Relaxed structures from a DFT study of interstitial H in amorphous In-Zn oxide (In:Zn = 2:1)

They can include metastable forms and reference structures, such as a clean host or a free molecule. Learned potentials proposed many of the starting structures, and made any amorphous part.

A periodic cell (HIn48O96Zn24, charge +1), relaxed in r2SCAN:
169
Lattice="13.0018 0 0 0 13.0018 0 0 0 13.0018" pbc="T T T"
O 4.364 11.338 0.04
O 3.914 4.026 0.13
O 6.736 5.246 0.08
O 6.801 12.947 0.076
In 8.764 4.807 0.238
O 4.616 7.459 0.318
Zn 2.629 2.721 0.673
Zn 12.673 3.925 0.764
O 7.71 2.897 0.966
O 2.198 6.234 1.016
In 5.644 3.416 1.189
Zn 5.963 6.468 1.333
Zn 0.287 6.748 1.268
O 9.788 12.088 1.327
O 4.272 1.634 1.397
In 2.904 8.275 1.436
Zn 10.114 10.206 1.62
O 12.29 10.481 1.578
O 0.147 0.602 1.707
In 10.934 0.88 1.806
In 7.747 12.456 1.905
O 11.61 2.828 2.042
O 4.705 9.567 1.972
Zn 4.417 11.465 2.12
O 9.476 5.016 2.184
O 12.866 5.206 2.235
Zn 0.542 11.844 2.279
O 4.936 5.053 2.517
O 7.066 7.48 2.517
O 0.971 8.164 2.535
O 2.125 3.119 2.625
O 10.335 8.619 2.65
O 2.693 12.243 2.574
O 8.899 1.135 2.733
In 2.823 5.204 2.713
In 8.429 3.234 3.026
O 5.905 12.418 3.017
Zn 0.341 2.102 3.136
In 3.155 1.335 3.234
O 3.546 7.362 3.223
In 12.276 9.176 3.227
O 6.365 2.965 3.303
In 11.262 4.514 3.361
In 8.97 6.957 3.368
In 5.416 8.295 3.545
O 8.413 11.296 3.659
O 11.347 0.413 3.977
Zn 5.965 1.265 4.041
O 0.205 11.012 4.044
H 11.923 12.642 4.147
O 7.91 5.097 4.335
In 5.889 4.779 4.393
In 9.274 0.011 4.512
O 1.45 0.825 4.471
In 1.897 7.883 4.493
O 9.883 3.208 4.558
O 12.66 3.312 4.622
O 2.833 9.761 4.599
In 2.257 11.736 4.602
O 10.55 6.035 4.687
O 2.344 5.676 4.765
O 4.296 1.571 4.922
O 8.703 8.264 4.992
In 6.472 11.496 4.965
O 12.807 8.37 5.11
O 5.605 6.844 5.157
Zn 9.259 10.047 5.209
O 7.279 0.551 5.257
O 5.835 9.459 5.27
In 0.939 4.522 5.687
O 4.367 11.851 5.677
In 11.29 2.332 5.912
O 10.9 10.965 5.88
In 9.183 4.716 5.996
Zn 11.419 7.189 5.978
In 12.905 10.333 6.102
O 9.813 0.906 6.301
O 5.104 4.426 6.287
In 7.153 7.858 6.26
In 3.991 9.836 6.335
O 8.007 11.079 6.328
In 4.018 6.217 6.452
O 2.809 7.941 6.51
Zn 4.407 0.602 6.607
In 1.343 0.898 6.597
O 1.394 11.775 6.567
O 1.674 2.967 6.715
O 0.001 6.017 6.791
O 10.836 3.977 7.145
O 7.99 6.062 7.137
In 7.862 1.106 7.218
O 12.334 1.013 7.302
In 10.8 12.38 7.423
O 8.011 3.229 7.451
O 10.591 7.582 7.654
O 0.264 9.213 7.795
O 5.931 0.467 7.895
In 1.232 7.376 7.877
O 2.983 1.048 8
In 6.402 4.748 7.951
O 2.669 5.495 8.005
O 7.725 8.742 8.088
O 5.279 6.88 8.238
Zn 8.01 10.797 8.193
O 4.662 10.155 8.274
In 2.802 3.356 8.379
O 8.937 12.579 8.397
In 12.015 5.115 8.482
O 4.924 3.493 8.928
In 8.888 6.967 8.934
O 11.491 11.128 8.931
In 11.592 8.845 9.027
Zn 5.427 11.837 9.011
Zn 12.498 1.944 9.105
O 0.348 3.678 9.252
In 9.034 3.589 9.481
O 2.433 8.077 9.499
In 6.121 8.78 9.45
In 5.755 1.74 9.62
O 10.273 5.328 9.637
In 3.705 6.413 9.631
O 12.756 6.832 9.608
O 7.559 5.09 9.675
Zn 3.297 9.799 9.664
O 10.655 2.108 9.761
O 6.929 10.87 9.841
Zn 9.449 0.597 9.902
O 7.798 1.837 9.918
In 0.2 11.453 10.007
In 2.633 0.615 10.082
O 0.47 0.596 10.185
O 2.314 11.371 10.152
O 4.708 0.069 10.402
O 2.753 2.774 10.408
O 10.156 8.085 10.357
O 7.42 7.645 10.687
O 12.938 9.424 10.652
O 4.656 9.085 10.896
O 4.828 5.523 11.035
Zn 1.068 4.032 11.072
O 2.105 5.78 11.137
In 1.128 7.649 11.143
Zn 4.344 3.634 11.216
Zn 6.694 5.907 11.228
In 11.169 6.319 11.361
O 8.877 12.865 11.54
Zn 7.441 11.539 11.618
Zn 11.026 2.734 11.658
O 5.697 2.235 11.82
O 9.174 3.374 11.758
O 11.988 4.435 11.976
In 8.865 8.563 11.979
In 7.812 1.735 12.173
O 0.271 11.651 12.216
O 2.56 0.365 12.285
In 2.406 11.19 12.309
Zn 10.364 12.087 12.439
In 0.401 0.784 12.541
O 11.265 0.97 12.601
Zn 3.537 5.891 12.596
O 9.526 6.657 12.637
O 12.563 7.469 12.625
O 10.345 10.069 12.559
In 4.74 0.434 12.651
O 0.966 2.83 12.73
In 12.451 9.652 12.695
O 7.41 9.92 12.747
O 1.896 9.191 12.773
In 5.395 9.379 12.842

A periodic cell (HIn48O96Zn24, charge +1), relaxed in HSE06:
169
Lattice="13.0018 0 0 0 13.0018 0 0 0 13.0018" pbc="T T T"
O 4.351 11.342 0.041
O 3.925 4.017 0.144
O 6.747 5.266 0.067
O 6.791 12.948 0.087
In 8.753 4.817 0.237
O 4.616 7.465 0.317
Zn 2.615 2.737 0.691
Zn 12.656 3.912 0.763
O 7.657 2.899 0.968
O 2.214 6.223 1.051
In 5.624 3.41 1.227
Zn 5.973 6.472 1.324
Zn 0.302 6.752 1.273
O 9.781 12.091 1.335
O 4.265 1.628 1.405
In 2.913 8.265 1.44
Zn 10.136 10.202 1.61
O 12.3 10.454 1.565
O 0.162 0.589 1.693
In 10.955 0.869 1.799
In 7.751 12.485 1.909
O 4.706 9.564 1.967
O 11.636 2.803 2.078
Zn 4.423 11.466 2.128
O 9.466 4.989 2.178
O 12.81 5.215 2.209
Zn 0.536 11.836 2.281
O 4.939 5.055 2.537
O 7.07 7.47 2.531
O 0.99 8.163 2.543
O 2.134 3.125 2.639
O 2.708 12.247 2.617
O 8.908 1.159 2.711
In 2.839 5.206 2.738
O 10.352 8.624 2.668
In 8.427 3.243 3.019
O 5.923 12.422 3.016
In 3.145 1.332 3.241
Zn 0.336 2.105 3.16
O 3.561 7.383 3.237
In 12.295 9.165 3.22
O 6.379 2.99 3.331
In 11.256 4.509 3.363
In 8.979 6.973 3.38
In 5.43 8.298 3.538
O 8.418 11.333 3.665
O 11.333 0.357 3.932
O 0.195 11.001 4.038
Zn 5.966 1.282 4.053
H 11.892 12.582 4.117
O 7.92 5.127 4.338
In 5.911 4.814 4.398
In 9.273 0.049 4.488
O 1.446 0.841 4.48
In 1.908 7.88 4.5
O 9.872 3.222 4.561
In 2.237 11.743 4.619
O 12.646 3.332 4.659
O 2.315 5.68 4.748
O 10.55 6.038 4.678
O 2.785 9.771 4.657
O 4.289 1.558 4.915
O 8.706 8.281 4.989
In 6.48 11.507 4.955
O 12.819 8.366 5.1
O 5.617 6.867 5.175
O 5.837 9.472 5.238
Zn 9.255 10.075 5.205
O 7.29 0.561 5.252
In 0.949 4.525 5.706
O 4.374 11.842 5.672
In 11.266 2.374 5.944
O 10.916 10.953 5.906
In 9.185 4.743 5.987
Zn 11.441 7.181 5.981
In 12.909 10.319 6.098
O 9.829 0.905 6.277
O 5.128 4.456 6.281
In 7.174 7.863 6.252
In 4.015 9.833 6.319
O 7.986 11.081 6.324
In 4.056 6.239 6.492
O 2.822 7.923 6.513
Zn 4.411 0.587 6.605
In 1.323 0.916 6.596
O 1.347 11.803 6.552
O 1.679 2.977 6.733
O 0.017 6.008 6.814
O 10.82 4.021 7.142
O 7.992 6.062 7.14
In 7.874 1.103 7.2
O 12.322 1.042 7.301
In 10.819 12.387 7.411
O 8.023 3.21 7.463
O 10.601 7.571 7.662
O 0.26 9.186 7.777
O 5.951 0.462 7.89
In 6.425 4.723 7.944
In 1.244 7.371 7.874
O 2.971 1.035 7.986
O 2.696 5.475 8.008
O 7.715 8.735 8.075
Zn 8.014 10.805 8.185
In 2.872 3.338 8.344
O 5.269 6.876 8.269
O 4.658 10.142 8.258
O 8.961 12.599 8.375
In 11.998 5.132 8.495
O 4.956 3.454 8.891
In 8.896 6.971 8.929
O 11.522 11.135 8.911
In 11.606 8.836 9.025
Zn 5.421 11.827 9.005
Zn 12.482 1.945 9.121
O 0.286 3.691 9.275
In 6.129 8.779 9.445
In 9.025 3.59 9.503
O 2.43 8.056 9.503
In 5.761 1.714 9.616
In 3.692 6.396 9.64
O 12.755 6.836 9.615
Zn 3.299 9.782 9.647
O 7.553 5.071 9.664
O 10.259 5.335 9.65
O 10.631 2.113 9.77
O 6.933 10.871 9.824
Zn 9.414 0.603 9.906
O 7.785 1.848 9.949
In 0.204 11.455 10.011
In 2.628 0.616 10.071
O 2.309 11.358 10.143
O 0.476 0.59 10.185
O 4.692 0.064 10.383
O 2.759 2.778 10.367
O 10.165 8.089 10.352
O 12.941 9.427 10.648
O 7.439 7.633 10.65
O 4.676 9.102 10.886
O 4.814 5.501 11.026
Zn 1.069 4.031 11.055
In 1.119 7.65 11.139
Zn 4.337 3.615 11.228
O 2.101 5.793 11.157
Zn 6.681 5.904 11.205
In 11.166 6.319 11.37
O 8.86 12.871 11.55
Zn 7.436 11.529 11.618
Zn 11.005 2.733 11.663
O 5.672 2.202 11.8
O 9.152 3.367 11.787
O 11.956 4.439 11.994
In 8.865 8.551 11.958
In 7.78 1.743 12.182
O 0.284 11.643 12.209
O 2.562 0.353 12.265
In 2.41 11.178 12.284
Zn 10.342 12.093 12.449
In 0.411 0.775 12.54
O 11.279 0.966 12.61
Zn 3.538 5.882 12.606
O 9.523 6.659 12.629
O 12.569 7.477 12.62
O 10.339 10.062 12.557
In 4.728 0.431 12.652
O 0.964 2.823 12.72
In 12.443 9.652 12.678
O 7.392 9.885 12.707
O 1.923 9.187 12.772
In 5.376 9.384 12.836
